Computed values

r2SCAN+U run on RbAg2FeV2O8 in P-3 finished: elastic constant (C11) = 166 GPa, elastic constant (C12) = 81.2 GPa, elastic constant (C13) = 70.8 GPa, elastic constant (C33) = 109 GPa, elastic constant (C44) = 33.0 GPa, elastic constant (C14) = -5.9 GPa
r2SCAN run on MgTi4Co5 in P4/mmm finished: elastic constant (C11) = 256 GPa, elastic constant (C12) = 83.0 GPa, elastic constant (C13) = 70.2 GPa, elastic constant (C33) = 212 GPa, elastic constant (C44) = 86.1 GPa, elastic constant (C66) = 92.4 GPa